(10-10)-oriented wurtzite BN surface, 4.4 Å thick by LDA → theoretical bandgap 4.47 eV; vs measured: bulk BN (h-BN, P63/mmc): band gap 5.9 eV (approximate)
MgSiO3 (C2/m) by PBEsol → static k value 12.5; vs measured: MgSiO3 (phase not stated): static permittivity 6 (ceramic, at 1 MHz)
Ge2SiC (R3m), (11-20) surface, 8.8 Å film by r²SCAN (remark: doubtful: it includes the strain energy of another functional's geometry) → specific surface energy 0.91 J m⁻²
Mg2 O3 Zn1 (P2/m), substitutional Li impurity at the Zn site, 1 of 8 replaced by PBE+D3(BJ) → net spin magnetic moment per cell 0.916 μ_B, largest single-site spin moment (m_max) 0.065 μ_B
P2 Pd3 S8 (P-3m1), sheet, 1-layer by PBE+D3(BJ) → cleavage energy Ecl 0.43 J m⁻²
W2Te3S, sheet by r2SCAN+rVV10 → ionisation energy 4.97 eV
As4 P3 Sb1 (R3m) by PBE (remark: doubtful: it includes the strain energy of another functional's geometry) → ΔHf 0.12 eV per atom
2H-WSSe (P63mc), sheet, 2 layers by GLLB-SC (remark: doubtful) → CBM effective mass 0.62 m₀
(001)-oriented F1 K1 surface (Fm-3m), 10.8 Å thick by PBEsol → specific surface energy 0.26 J m⁻²
(010)-oriented Ba2 La1 Nb1 O6 surface (C2/m), 12.1 Å thick by PBE → theoretical bandgap 2.95 eV
Ni2 Si1 (Pnma), substitutional Al impurity at the Si site, 25% Al-doped by PBE → lattice parameter along the a axis 4.972 Å, length of lattice vector b 3.747 Å, unit-cell edge length c 7.182 Å, doped-site bond distance d_avg, averaged over the 10 nearest neighbours 2.473 Å, change in cell volume per atom 0.998 %
Al1 As2 Ga2 N1 (Imm2) by PBE → ΔHf -0.28 eV per atom
(010)-oriented Co1 Fe1 surface (P21/m), 4.0 Å thick by PBEsol → E_vac − EF 4.66 eV
MnRu3 (P63/mmc) by PBEsol → D(E) averaged from about 0.4 eV below to about 0.4 eV above EF 0.917 states/eV per atom
As1 In3 P2 (Imm2) by PET-OMAD-S (machine-learned potential) → softest optical mode frequency at q = 0 (negative if unstable) 58.36 cm⁻¹
Bi1 Sb1 Se2 Te1 (C2/m), sheet, 1-layer by optB86b-vdW → EA 4.82 eV